DFT results

According to r2SCAN+rVV10, Y6BiAs2Se3 in C2/m, #12 has a reflectance (450 nm) of 30 %, a reflectance (550 nm) of 23 %, a reflectance (633 nm) of 19 % and a reflectance (650 nm) of 18 %. At the r²SCAN level, SrPt3Ge in Cmcm, #63 shows a bulk modulus of 135 GPa. At the r²SCAN level, LaCu4Ga in Cmmm shows a resistivity times mean free path along worst axis of 15.3 ×10⁻¹⁶ Ω m². At the r²SCAN level, SrNiZn2Ga in P4/mmm, #123 shows a colour CIELAB (L*) of 78, a colour CIELAB (a*) of -1, a colour CIELAB (b*) of -6 and a colour CIELAB (C*) of 6. At the r2SCAN+U level, Cs4Np3O10 in I4/mmm shows a nearest neighbours (Np–O) of 1.89 Å and a nearest neighbours (Cs–O) of 3.12 Å. At the r²SCAN level, Ti2Pd2Cu2InGa in P-4m2, #115 shows an electrons per atom (filled shells, In 5s) of 1.2, a band centre from the Fermi level (filled shells, In 5s) of -6.62 eV, an electrons per atom (filled shells, In 5p) of 2.8, a band centre from the Fermi level (filled shells, In 5p) of -3.17 eV, an electrons per atom (filled shells, Ga 4s) of 1.2 and a band centre from the Fermi level (filled shells, Ga 4s) of -7.28 eV. According to r²SCAN, La3Pt2Ga4 in C2/m, #12 has a permittivity at 633 nm (ε1) of -2.6 and a permittivity at 633 nm (ε2) of 20. According to r2SCAN+rVV10, BaSr2S3 in Immm, #71 has an elastic constant (C11) of 91.0 GPa, an elastic constant (C12) of 17.9 GPa, an elastic constant (C13) of 44.1 GPa, an elastic constant (C22) of 117 GPa, an elastic constant (C23) of 18.3 GPa and an elastic constant (C33) of 92.6 GPa.